{"formula": "Ag1 K2 S4 Ta1", "sg": "Fddd", "xc": "r2SCAN+rVV10", "heat of formation [eV atom⁻¹]": -1.18}
{"formula": "Sn3 Ti5", "sg": "P63/mcm", "xc": "RPBE", "Ead of H using RPBE [eV]": -1.19}